DFT results

At the HSE06 + spin-orbit coupling level, electrons in chopinite Mg3(PO4)2 [P21/c] shows a peak τ-scaled power factor σS²/τ at room temperature of 2.8 ×10¹⁰ W/(m K² s), a peak τ-scaled power factor σS²/τ at 600 K of 8.0 ×10¹⁰ W/(m K² s) and a peak τ-scaled power factor σS²/τ at 900 K of 15 ×10¹⁰ W/(m K² s).